Calculated properties

Formula & Space group & System & Theory & Remark & Harmonic frequency ω [cm^-1] & Harmonic LVM frequency for ¹⁰B instead of ¹¹B at the defect B site [cm^-1] & Harmonic vibrational frequency with one ¹⁴N atom 1.59 Å from the defect's B replaced by ¹⁵N [cm^-1] \\
\hline
wurtzite GaN & P63mc & B on Ga's site next to a vacancy of Ga, charge -2, C1 symmetry, local vibrational mode: the 5th highest of 5 found about its light atoms, mostly of atoms other than the defect's B, in a phonon gap & r2SCAN meta-GGA & its lab check passed, but had no case like this; the defect has a further local mode, which wasn't calculated & 361 & 362 & 354 \\